Simulation summary

We ran LDA on WMoO6 (Pm) (remark: doubtful: it includes the strain energy of another functional's geometry) and found that its energy per atom referenced to the P21/m-ordered phase with 0% unlike pairs is -1.286 meV atom⁻¹.